HSE06@PBE predicts that a two-dimensional structure of BiSb3Te6 has a VBM depth below vacuum of 5.06 eV.

rev-vdW-DF2 gives a two-dimensional structure of Sn2SSe3 (remark: doubtful) a VBM depth below vacuum of 6.24 eV.